First-principles data

Crystal  Space group  Theory  Remark  Result
monoclinic O₆Ti₂Zr  Cm  DFT (r2SCAN)  signs depend on the cell's orientation  linear electro-optic coefficient r42 9.41 pm/V; linear electro-optic coefficient r11 6.12 pm/V; linear electro-optic coefficient r23 5.30 pm/V; linear electro-optic coefficient r33 5.30 pm/V; linear electro-optic coefficient r31 2.23 pm/V; linear electro-optic coefficient r62 1.99 pm/V
ZnHfN2  P3m1  DFT (r2SCAN)  signs depend on the cell's orientation  linear electro-optic coefficient r22 2.23 pm/V; linear electro-optic coefficient r51 1.76 pm/V; linear electro-optic coefficient r33 0.84 pm/V; linear electro-optic coefficient r13 -0.40 pm/V
tetragonal AgBiMo₂O₈  I-4  DFT (r2SCAN)  signs depend on the cell's orientation  linear electro-optic coefficient r51 7.43 pm/V; linear electro-optic coefficient r63 -5.76 pm/V; linear electro-optic coefficient r41 -4.36 pm/V; linear electro-optic coefficient r13 3.51 pm/V
triclinic In₂S₅Te  P1  r2SCAN and r2SCAN+rVV10  signs depend on the cell's orientation  linear electro-optic coefficient r51 1.08 pm/V; linear electro-optic coefficient r42 0.96 pm/V; linear electro-optic coefficient r61 0.91 pm/V; linear electro-optic coefficient r62 0.63 pm/V; linear electro-optic coefficient r41 0.16 pm/V; linear electro-optic coefficient r22 0.08 pm/V
monoclinic O₆Pb₂TiZr  Cm  DFT (r2SCAN)  signs depend on the cell's orientation  linear electro-optic coefficient r53 25.2 pm/V; linear electro-optic coefficient r33 -11.9 pm/V; linear electro-optic coefficient r11 9.92 pm/V; linear electro-optic coefficient r23 -7.75 pm/V; linear electro-optic coefficient r13 5.16 pm/V; linear electro-optic coefficient r31 4.70 pm/V
tetragonal AgN₂P  I-42d  DFT (r2SCAN)  signs depend on the cell's orientation  linear electro-optic coefficient r41 -1.44 pm/V; linear electro-optic coefficient r63 -1.42 pm/V
triclinic B₂O₅Sn₂  P1  DFT (r2SCAN)  signs depend on the cell's orientation  linear electro-optic coefficient r23 -1.86 pm/V; linear electro-optic coefficient r11 -1.36 pm/V; linear electro-optic coefficient r13 0.87 pm/V; linear electro-optic coefficient r51 -0.56 pm/V; linear electro-optic coefficient r32 0.52 pm/V; linear electro-optic coefficient r31 -0.48 pm/V
monoclinic LuO₉P₃  Cc  DFT (r2SCAN)  signs depend on the cell's orientation  linear electro-optic coefficient r51 0.17 pm/V; linear electro-optic coefficient r53 0.17 pm/V; linear electro-optic coefficient r62 0.14 pm/V; linear electro-optic coefficient r31 0.06 pm/V